r2SCAN+rVV10 gives Y2In3NpTe6 (C2/m) a separation of the two highest valence bands in the VBM spin channel of 0.95 eV.
r2SCAN+U predicts that Ba2FeScO6 (No. 225) has a separation of the two highest valence bands in the VBM spin channel of 0.00 eV.
r2SCAN meta-GGA predicts that LiEu2(CN2)I3 (No. 227) has a separation of the two highest valence bands in the VBM spin channel of 0.00 eV and an energy separation between the spin-up and spin-down valence-band maxima of 2.81 eV.
r2SCAN+rVV10 predicts that Cs4Pa3NpS12 (No. 229) has a separation of the two highest valence bands in the VBM spin channel of 0.00 eV.
r2SCAN meta-GGA predicts that Ba4PaRu3O12 (No. 8) has a separation of the two highest valence bands in the VBM spin channel of 0.00 eV.
r2SCAN+rVV10 predicts that Cs2Rh3S4 (No. 69) has a separation of the two highest valence bands in the VBM spin channel of 0.02 eV.
r2SCAN+rVV10 gives K3Ac2NpSe6 (No. 12) a separation of the two highest valence bands in the VBM spin channel of 0.00 eV.
r2SCAN meta-GGA gives Gd2GeO5 (No. 14) a separation of the two highest valence bands in the VBM spin channel of 0.01 eV.
r2SCAN meta-GGA gives CuPdF4 (No. 7) a separation of the two highest valence bands in the VBM spin channel of 0.32 eV.
r2SCAN meta-GGA gives CsNaNbF6 (No. 163) a separation of the two highest valence bands in the VBM spin channel of 0.00 eV.
r2SCAN+rVV10 gives CmHBr2 (No. 194) a separation of the two highest valence bands in the VBM spin channel of 0.18 eV.
r2SCAN meta-GGA predicts that NaNpGeO5 (No. 15) has a separation of the two highest valence bands in the VBM spin channel of 0.34 eV.